DFT results

At the PBE level, Pd2Ni5IrSi8 (Cm) shows a DOS within ~0.4 eV of EF of 0.289 states/eV per atom.

At the PBEsol level, ordered Sn0.375Si0.625 (P3m1) shows a DOS within ~0.4 eV of EF of 0.086 states/eV per atom.

At the revPBE level, a Fe substitutional in Mo (molybdenum) (x_Fe = 12.5%) shows a DOS within ~0.4 eV of EF of 0.763 states/eV per atom, a spin polarization P close to the Fermi level of 8.60 %, a total magnetization of the cell of 2.135 μB and a largest local magnetic moment (spin contribution) of 2.266 μB.

According to r2SCAN, substitutional Sc on the Nb site (4-fold site) in Nb3Ga2 (P4/mbm) (1 of 18 replaced) has a DOS within ~0.4 eV of EF of 0.462 states/eV per atom.